Q: What does optB88-vdW//rev-vdW-DF2 give for scission of surface-bound Mo(PF2)2(PF3)3 into surface-bound Mo(PF2)2(PF3)2 and PF3 on Mo(110) (remark: the same calculation in rev-vdW-DF2 missed its lab check; a bond is so stretched that an adsorbate may be little more than its pieces; the barrier may be too low, as DFT didn't follow the whole path)?
A: The barrier height from the adsorbed reactant to the transition state is 0.23 eV.

Q: What does HSE06 on r²SCAN geometries give for an O atom (bonded to 4 Zn; 3.68 Å from the defect) at interstitial H (charge +1; as a hydroxyl; nearest metals Zn at 2.5 Å, Zn at 2.6 Å, Zn at 2.6 Å, Zn at 2.7 Å and Zn at 2.7 Å) in amorphous InZnO_x (In/Zn = 1/1) (remark: such values missed their lab check; a learned potential made the glass; the structure isn't a minimum in HSE06; includes a lasting rearrangement of the glass)?
A: The ¹⁷O quadrupole coupling constant (C_Q) is -1.20 MHz.

Q: What does r²SCAN+rVV10 give for MeSO3H adsorbed on Ru(0001), with a quarter layer of O in hcp hollows (2×2) (intact molecule, surface coverage 0.99 nm^-2) (remark: at best metastable, as a reacted form is lower in r2SCAN+rVV10)?
A: The E_def(surface) is 0.06 eV, the adsorbate strain energy (distortion/interaction analysis) is 0.25 eV, the interaction term of the adsorption energy, with adsorbate and surface in their deformed geometries is -1.72 eV and the nonlocal vdW term of the adsorption energy is -0.41 eV.

Task: estimate the r²SCAN+rVV10 result for one Ar atom in amorphous Al2O3 (at one cell's bottleneck, in a ring of 6 Al and 6 O atoms, centred 1.42 Å from the nearest atom of the undisturbed glass, closest contact Ar to Al 2.45 Å) (remark: not checked against measurements; a learned potential made the glass; bonds of the glass change).
Answer: activation energy for permeation, from the gas phase to the top of the easiest path through the glass 4.54 eV and ZPVE contribution to the permeation energy barrier 0.03 eV

Q: What does r²SCAN+rVV10 give for Zr(NEtMe)4 adsorbed on bare β-Ga2O3(010) (intact molecule, surface coverage 0.49 nm^-2) (remark: partly dissociated, with a bond stretched by over 18%; the surface is metastable, as it has a lower form; a bond of the surface opens)?
A: The shortest Zr-O bond length between adsorbate and surface is 2.06 angstrom, the shortest N-Ga bond length between adsorbate and surface is 1.93 angstrom, the largest change in Zr–N bond distance upon adsorption is 0.512 angstrom, the largest change in C–N bond distance upon adsorption is 0.052 angstrom and the largest change in C–H bond distance upon adsorption is -0.020 angstrom.

Task: estimate the r²SCAN+rVV10 result for wurtzite GaN co-doped with Zn on 4.17% of cation sites and O on 4.17% of anion sites (zero stress, one Ga46Zn2N46O2 special quasirandom structure (SQS)).
Answer: average Bader charge per Ga atom 1.67 e, average Bader charge per Zn atom 1.14 e, average Bader charge per N atom -1.67 e and average Bader charge per O atom -1.34 e

Task: estimate the r2SCAN result for Al-terminated L12 Al3Sc(100) with one adsorbed F atom per cell (slab supercell with a 134 Å² surface area per side) (remark: not checked against measurements).
Answer: fraction of reflected electrons with conserved in-plane wavevector 0.77 and fraction of electrons reflected into a different band 0.17

Q: What does r2SCAN give for the 17 O atoms (those within 4 Å of the defect) at an O vacancy holding one H (charge -1; as H on metal; the missing O was bonded to 3 In; nearest metals In at 1.5 Å, In at 2.1 Å, In at 2.4 Å, Zn at 2.4 Å and In at 3.6 Å) in amorphous InZnO_x (In/Zn = 2/1) (remark: not checked against measurements; a learned potential made the glass; it may ionize in a larger cell; metals trap two of the electrons, and in HSE06 such forms are almost never as stable as charge +1; includes a lasting rearrangement of the glass; without the cell's charged background, about 0.2 eV higher per unit of positive charge)?
A: The initial-state contribution to the mean oxygen 1s binding-energy shift from the same atoms in the absence of the defect is 0.04 eV.

Task: estimate the r2SCAN result for an O atom (bonded to 2 In and 1 Ga; 1.94 Å from the defect) at an O vacancy (charge +2; the missing O was bonded to 1 In and 2 Ga; nearest metals Ga at 1.9 Å, Ga at 2.0 Å, In at 2.6 Å, In at 3.0 Å and Zn at 3.5 Å) in low-density amorphous InGaZnO4 (5.24 g/cm³) (remark: not checked against measurements; a learned potential made the glass; without the cell's charged background, about 0.2 eV higher per unit of positive charge; with the core hole its sign may differ).
Answer: O 1s binding energy shift in the initial-state approximation, relative to the O mean in the pristine film 0.51 eV and O 1s binding energy shift in the initial-state approximation, relative to the same atom without the defect 0.66 eV

Q: What does transition-state theory on r²SCAN+rVV10 give for the reaction Hacac → C5H7O2* + H* (by C-H scission, with further changes of bonds; Hacac = acetylacetone (enol)) on clean (001) surface of C54-TiSi2 (1.57 nm² surface unit cell, gas-phase pressure of 10 Pa) (remark: this method missed its lab check on sticking probabilities; assumes that the H is carried off; other bonds change too; the slab has a lower form; with estimated vibrations)?
A: The common logarithm of the net per-site reaction rate in s⁻¹ at 150 °C, competition from other reactions ignored is -3.8, the common logarithm of the net per-site reaction rate in s⁻¹ at 250 °C, competition from other reactions ignored is -0.8, the common logarithm of the net per-site reaction rate in s⁻¹ at 350 °C, competition from other reactions ignored is 1.2 and the common logarithm of the net per-site reaction rate in s⁻¹ at 450 °C, competition from other reactions ignored is 2.6.

Q: What does r2SCAN give for the Mg-vacancy pair (Mg_Al–V_N) in w-AlN (charge state 0) (remark: such values missed their lab check, which had only other elements)?
A: The initial-state contribution to the Al 2p XPS binding-energy shift from the pristine crystal, averaged over 3 atoms 2.4 Å from the defect centre is 0.62 eV, the initial-state contribution to the Al 2p XPS binding-energy shift from the pristine crystal, averaged over 2 atoms 3.2 Å from the defect centre is -0.17 eV and the initial-state contribution to the Al 2p XPS binding-energy shift from the pristine crystal, averaged over 2 atoms 3.7 Å from the defect centre is -0.20 eV.

Q: What does r²SCAN+rVV10 give for the reaction HfCp(NMe2)3 → Hf(C5H5)(NMe2)2* + NMe2* (HfCp(NMe2)3 = (cyclopentadienyl)tris(dimethylamido)hafnium) at a full inhibitor layer of isopropanol (bound by iPrOH → C3H7O* + ½ H2; 4.0 per nm²), less one molecule per cell, on pristine W(110) (1.48 nm² surface unit cell) (remark: an unconfirmed saddle; the inhibitors move aside, over an unknown barrier)?
A: The Hf–N distance between the reacting atoms in the transition state is 3.21 angstrom and the N–W distance between the reacting atoms in the transition state is 2.21 angstrom.